Nb2MoSe [P4mm] by isotropic Eliashberg theory in r2SCAN → isotropic Eliashberg T_c 9.3 K
Zr2Ta3C4O [R-3m] by isotropic Eliashberg theory in PBEsol → isotropic Eliashberg T_c 11.6 K
Ti2Nb2C3Cl2 [P-3m1], spin-orbit: if heavy by isotropic Eliashberg theory in r2SCAN → isotropic Eliashberg T_c 8.5 K